Computed values

Q: What does r²SCAN give for Al3NPAs [P3m1]?
A: The volume per atom is 17.6 Å³ per atom.

Task: estimate the SCAN result for HfZrN2O [I4mm].
Answer: calculated band gap E_g 2.15 eV

Task: estimate the mBEEF result for Y2CSe [P63/mmc].
Answer: formation energy per atom -1.36 eV per atom

Q: What does r²SCAN give for Ag2ZnO2 [Ibam]?
A: The wavenumber of the lowest-lying optical phonon at the Brillouin zone centre (negative if imaginary) is 53.30 cm-1.

Q: What does PET-OMat-S (machine-learned potential) give for CoAu2CuSn2 [Immm] (under uniaxial strain of -1.5% in the [100] direction) (remark: not the ground state; without LO-TO splitting)?
A: The top zone-centre optical mode is 188 cm-1.

Task: estimate the GFN1-xTB (tight binding) result for In6NP4As [R3] (+2% biaxial strain in (0001), no Poisson relaxation).
Answer: wavenumber of the lowest-lying optical phonon at the Brillouin zone centre (negative if imaginary) 45.67 cm-1

Task: estimate the r²SCAN result for Ag2HgSnS4 [I-42m].
Answer: electron effective mass m* 0.07 m_e

Q: What does r²SCAN give for HfNb2 [Cmmm]?
A: The wavenumber of the lowest-lying optical phonon at the Brillouin zone centre (negative if imaginary) is 77.57 cm-1.

Task: estimate the r²SCAN result for MgBeCd4Se2Te4 [C2] (under uniaxial strain of +2% in the [010] direction).
Answer: d_max from Cd to its first coordination shell 2.829 angstrom and average transverse strain -0.754 %

Q: What does HSE06+BSE give for GeGa2O4 [Ama2] (-2% (010) biaxial strain)?
A: The binding energy E_bind of the lowest momentum-direct exciton is 0.639 eV, the first bright exciton energy E_X is 4.047 eV and the refractive index at 589 nm including excitonic effects is 2.101.

Q: What does HSE12s give for Ba3In2O5Se [P4/mmm]?
A: The calculated band gap E_g is 1.62 eV.

Q: What does HSE06 give for Pt5InGe [P4/mmm]?
A: The near-Fermi-level density of states (DOS, window half-width ≈ 0.2 eV) is 0.340 states/eV per atom.

Task: estimate the HSE06 result for Na2YBiTe4 [P2/m].
Answer: D_calc 5.486 g/cm³, average nearest-neighbor distance 3.142 angstrom, a-axis length 7.724 angstrom, unit-cell parameter b 4.438 angstrom, unit-cell parameter c 7.966 angstrom and conventional unit-cell parameter β 108.7 deg

Task: estimate the PET-OMAD-S (machine-learned potential) result for K2NiF4-type Ba2SnO4.
Answer: average κ_L at 300 K 4.452 W/mK, lattice thermal conductivity perpendicular to the c axis at 300 K 4.941 W/mK, lattice thermal conductivity κ_L along c at 300 K 3.475 W/mK and average κ_L at 300 K (isotopically pure) 4.470 W/mK

Q: What does r²SCAN give for KRb3Sr4Bi2As2 [Imm2]?
A: The electron effective mass m* is 0.21 m_e.

Task: estimate the rMS-RPBEl result for WHfTiO6 [P312].
Answer: magnetic moment per atom 0.22 μ_B/atom

Task: estimate the PBEsol result for Na2MgCl4 [Cmmm].
Answer: volume per atom 24.1 Å³ per atom

Q: What does PET-OMAD-S+D3(BJ) (machine-learned potential) give for Al4SbN3 [P21]?
A: The formation energy per atom is -0.85 eV per atom.

Task: estimate the PBEsol result for CsHO [Cmc21] (remark: doubtful: it relaxed to a cell whose proportions differ from the given one's by over 8%).
Answer: volume per atom 17.5 Å³ per atom

Q: What does HSE06 give for CaCo2SiSn [I4mm]?
A: The formation energy per atom is -0.18 eV per atom.

Q: What does r²SCAN give for AlGaSb2O8 [P2] (+0.5% biaxial strain in the (001) plane)?
A: The total energy per atom referenced to zero strain is 0.625 meV atom⁻¹ and the average in-plane stress (σ_xx + σ_yy)/2 (tensile > 0) is 1.932 GPa.

Task: estimate the HSE06 result for Sc2SnAs [R-3m] (remark: without LO-TO splitting).
Answer: top zone-centre optical mode 274 cm-1

Task: estimate the r²SCAN result for B2 TiRh [Pm-3m].
Answer: near-Fermi-level density of states (DOS, window half-width ≈ 0.2 eV) 1.362 states/eV per atom and ⟨v_F⟩ 3.604 10⁵ m/s

Q: What does PET-OMAD-S (machine-learned potential) give for Na2MgSnSe4 [I-4] (at 1 GPa) (remark: doubtful: it relaxed to a cell whose proportions differ from the given one's by over 8%)?
A: The volume per atom is 27.1 Å³ per atom.

Q: What does r²SCAN give for Ga2AlN3 [I-4m2] (-2.25% biaxial strain in the (110) plane, other dimensions held)?
A: The total energy per atom referenced to zero strain is 17.01 meV atom⁻¹ and the average in-plane stress (σ_xx + σ_yy)/2 (tensile > 0) is -11.06 GPa.

Q: What does vdW-DF3-opt2 give for ordered BeS0.5Se0.5 [P-4m2]?
A: The volume per atom is 15.7 Å³ per atom.

Task: estimate the PBEsol result for YBO2Se [Cmc21].
Answer: ε_∞ (isotropic average) 4.357 and zero-frequency electronic refractive index (directional average) 2.087

Q: What does HISS give for Ni2MnCu [C2/c] (remark: not the ground state; doubtful: the cell and its end members may not have kept one structure)?
A: The NiCu–NiMn mixing energy (Pmmn endmembers as reference) is -1012 meV atom⁻¹.

Q: What does LDA give for TaTiNi2Ge4 [P4mm] (at 10 GPa)?
A: The volume per atom is 13.3 Å³ per atom.

Task: estimate the PBEsol result for CuAg [Fd-3m] (remark: doubtful).
Answer: near-Fermi-level density of states (DOS, window half-width ≈ 0.2 eV) 0.314 states/eV per atom

Task: estimate the PBEsol result for Sc4SnB2Se [P-6m2] (remark: doubtful).
Answer: c-axis ρ_e-ph at 300 K 6020 μΩ-cm

Task: estimate the r2SCAN0 result for KCuS [P-6m2].
Answer: calculated band gap E_g 2.50 eV